low-density non-crystalline InGaZnO₄ (mass density 4.75 g/cm³), O atom (bonded to 1 In, 1 Ga and 1 Zn; 3.83 Å from the defect) at interstitial H (charge +1; as a hydroxyl; nearest metals Ga at 2.4 Å, Zn at 2.6 Å, Ga at 3.2 Å, In at 3.2 Å and Ga at 3.4 Å) by HSE06 on r2SCAN geometries (remark: such values missed their lab check; a learned potential made the glass; includes a lasting rearrangement of the glass) -> quadrupole coupling C_Q of ¹⁷O 5.33 MHz
low-quartz SiO₂ (0001) surface covered with geminal silanols at 9.7 OH groups per nm², etch step (*O)2SiF2 + SF4(g) → (*O)SiF3 + *OSF3 (SF4 breaking the Si-O back bond), 1.44 nm² surface cell by transition-state theory on HSE06-D3(BJ)//r2SCAN+rVV10 with a CCSD(T) cluster correction (remark: r2SCAN+rVV10 missed its lab check on barriers) -> log10 of the rate of crossing the barrier in s⁻¹ (from the gas at 1 Torr, per free site, 25 °C) -34.3, log10 of the rate of crossing the barrier in s⁻¹ (from the gas at 1 Torr, per free site, 250 °C) -19.7, log10 of the rate of crossing the barrier in s⁻¹ (from the gas at 1 Torr, per free site, 600 °C) -11.7, log10 of the rate constant of crossing the barrier in s⁻¹ (from the adsorbed state, 25 °C) -30.3, log10 of the rate constant of crossing the barrier in s⁻¹ (from the adsorbed state, 250 °C) -12.6, log10 of the rate constant of crossing the barrier in s⁻¹ (from the adsorbed state, 600 °C) -3.2